r2SCAN+D3(BJ) predicts that SnCu₂Cl₆ (R3, no. 146) (-1.5% biaxial strain in the (0001) plane) has a min. optical phonon freq. at Γ (imag. as negative) of 65.37 cm-1.

DFT (r2SCAN) predicts that AlTeS (Cmcm, no. 63) (at 4.5 GPa) has a min. optical phonon freq. at Γ (imag. as negative) of -193.9 cm-1.

DFT (r2SCAN) gives PtMoTi₂ (Fm3̄m, no. 225) (on the lattice of Hf2MoPt) a min. optical phonon freq. at Γ (imag. as negative) of 119.6 cm-1.

GAM gives Al₂PtNi (P4/mmm, no. 123) (+1.6% uniaxial strain along [001], other dimensions held) a min. optical phonon freq. at Γ (imag. as negative) of 125.7 cm-1.

SevenNet-l3i5 (machine-learned potential) predicts that CsVS2 (C2/c) has a min. optical phonon freq. at Γ (imag. as negative) of 32.95 cm-1.

DFT-PBEsol gives Pd₄Se (P4̄2₁c, no. 114) (+1.2% uniaxial strain along [001]) a min. optical phonon freq. at Γ (imag. as negative) of 68.42 cm-1.

HISS predicts that Cu3Ti-type SnCu₃ (-3.6% biaxial strain in the (010) plane) has a min. optical phonon freq. at Γ (imag. as negative) of 92.59 cm-1.

Stillinger-Weber (force field) predicts that Zn₇S₃Te₄ (Imm2, no. 44) has a min. optical phonon freq. at Γ (imag. as negative) of 44.40 cm-1.

hybrid DFT (HSE06) predicts that Ga₂ZnPtBa (I4̄m2, no. 119) has a min. optical phonon freq. at Γ (imag. as negative) of -34.18 cm-1.

hybrid DFT (HSE06) gives Al₂Pt₂LaCd (P3̄m1, no. 164) a min. optical phonon freq. at Γ (imag. as negative) of 75.68 cm-1.

DFT-PBEsol gives IrAlLi₂O₄ (P2/m, no. 10) a min. optical phonon freq. at Γ (imag. as negative) of 139.3 cm-1.

PET-OMAD-S (machine-learned potential) gives calcium selenogallate (I422, no. 97) a min. optical phonon freq. at Γ (imag. as negative) of 64.87 cm-1.

DFT-PBEsol gives Ga₂Ir (Immm, no. 71) a min. optical phonon freq. at Γ (imag. as negative) of 110.8 cm-1, an electron-phonon mass enhancement parameter λ of 0.608 and an electronic MFP λ_e (T = 300 K) of 7.701 nm.

r2SCAN+D3(BJ) gives Sb₂Se₂Te (R3̄m, no. 166) (at 1.5 GPa) a min. optical phonon freq. at Γ (imag. as negative) of 58.57 cm-1.

DFT-PBEsol predicts that TiHf₂SiC₄ (P3m1, no. 156) has a min. optical phonon freq. at Γ (imag. as negative) of 46.47 cm-1.

DFT-PBEsol gives YTaGa (P4/nmm) a min. optical phonon freq. at Γ (imag. as negative) of 96.16 cm-1, a ρ_ph(300 K) in the ab plane of 23.50 μΩ·cm, a phonon resistivity ρ_ph parallel to c at room temperature of 114.5 μΩ·cm, an electron-phonon mass enhancement parameter λ of 0.306 and an electronic MFP λ_e (T = 300 K) of 6.346 nm.

PBEsol+SOC gives PtTe2 (P-3m1) (-2.4% biaxial strain in the (0001) plane) (remark: doubtful: it relaxed to a cell whose proportions differ from the given one's by over 8%) a min. optical phonon freq. at Γ (imag. as negative) of 110.5 cm-1.

DFT-PBEsol predicts that PdTa₂Sb₃ (P4̄m2, no. 115) has a min. optical phonon freq. at Γ (imag. as negative) of 76.68 cm-1.

DFT-PBEsol predicts that Al₂Ga₂PAs₃ (Fmm2, no. 42) (-0.75% biaxial strain in the (001) plane) has a min. optical phonon freq. at Γ (imag. as negative) of 85.06 cm-1.

DFT-PBEsol predicts that CuNiSc (Cmcm, no. 63) has a min. optical phonon freq. at Γ (imag. as negative) of 111.3 cm-1, an electron-phonon mass enhancement parameter λ of 0.403 and an electronic MFP λ_e (T = 300 K) of 5.377 nm.

DFT-PBEsol predicts that Al₆N₂P₂SbAs (P1, no. 1) has a min. optical phonon freq. at Γ (imag. as negative) of 79.39 cm-1.

GAM predicts that Hg₃CdSTe₃ (Amm2, no. 38) (-0.8% biaxial strain in the (001) plane) has a min. optical phonon freq. at Γ (imag. as negative) of 14.60 cm-1.

DFT-PBEsol gives SnAg₄Ni (C2/m, no. 12) a min. optical phonon freq. at Γ (imag. as negative) of 57.85 cm-1.

hybrid DFT (HSE06) predicts that Sn₂ZrGeO₈ (I4̄, no. 82) has a min. optical phonon freq. at Γ (imag. as negative) of 62.39 cm-1.